Calculated properties

amorphous HfO2 with 6.7 OH per nm², trichloro(cyclopentadienyl)hafnium adsorbed on a full inhibitor layer of acetylacetone (enol) (bound by Hacac + OH* → C5H7O2* + H2O; 3.3 per nm²), 1.19 nm² cell, gas at 10 Pa
functional: transition-state theory on rev-vdW-DF2//r2SCAN+rVV10
remark: not checked against measurements; one patch of a glass that a learned potential made; with estimated vibrations
log10 θ$_{mol}$,eq (fractional, non-reactive) at 250 °C: -9.8

Ru(0001), with a quarter layer of O in hcp hollows (2×2), MoO2Cl2 adsorbed on a full inhibitor layer of butanethiol (bound by BuSH → C4H9S* + ½ H2; 5.7 per nm²), 1.76 nm² cell, gas at 10 Pa
functional: transition-state theory on optB88-vdW//r2SCAN+rVV10
remark: not checked against measurements; with estimated vibrations
log10 θ$_{mol}$,eq (fractional, non-reactive) at 400 °C: -8.4

clean (100)-oriented TiN surface, Mo(CO)6 adsorbed on a full inhibitor layer of isopropanol (bound by iPrOH → C3H7O* + ½ H2; 5.0 per nm²), less one molecule per cell,, 1.78 nm² slab cell, gas phase at 10 Pa
functional: transition-state theory on optB88-vdW//r2SCAN+rVV10
remark: not checked against measurements; with estimated vibrations
log10 θ$_{mol}$,eq (fractional, non-reactive) at 250 °C: -10.9

bare W(110), triisobutylaluminium adsorbed on a full inhibitor layer of (dimethylamino)trimethylsilane (bound by SiMe3(NMe2) → SiC5H14N* + ½ H2; 2.0 per nm²), less one molecule per cell,, 1.48 nm² cell, gas at 10 Pa
functional: transition-state theory on optB88-vdW//r2SCAN+rVV10
remark: not checked against measurements; with estimated vibrations
log10 θ$_{mol}$,eq (fractional, non-reactive) at 250 °C: 0.0

bare Cu(111), tetrakis(dimethylamido)hafnium adsorbed on a full inhibitor layer of butyltrihydroxysilane (bound by Si(nBu)(OH)3 → SiC4H11O3* + ½ H2; 5.4 per nm²), less one molecule per cell,, 1.48 nm² cell, gas at 10 Pa
functional: transition-state theory on r2SCAN+rVV10
remark: not checked against measurements; the reference layer relaxed to a lower form; with estimated vibrations
log10 θ$_{mol}$,eq (fractional, non-reactive) at 250 °C: -9.9

methylated amorphous SiO2 (a model of SiOCH), with 2.8 Si-CH3 and 1.4 OH per nm², carrying the product of O-H* + Mo(cht)(CO)3 → O-Mo(CO)3(cht·H)*, H2 adsorbed, 1.45 nm² slab cell, gas phase at 10 Pa
functional: transition-state theory on HSE06-D3(BJ)//r2SCAN+rVV10
remark: not checked against measurements; one patch of a glass that a learned potential made; the precursor's own reaction is doubtful; the slab may have a lower form
log10 θ$_{mol}$,eq (fractional, non-reactive) at 250 °C: -7.7

amorphous Al2O3 with 7.2 OH per nm², H2O adsorbed on a full inhibitor layer of butylphosphonic acid (bound by BuPO3H2 + OH* → PC4H10O3* + H2O; 5.4 per nm²), 1.11 nm² cell, gas at 10 Pa
functional: transition-state theory on HSE06-D3(BJ)//r2SCAN+rVV10
remark: r2SCAN+rVV10 missed its lab check on layers' densities and losses; one patch of a glass that a learned potential made; the reference surface relaxed to a lower form; the slab has a lower form
log10 θ$_{mol}$,eq (fractional, non-reactive) at 250 °C: -8.9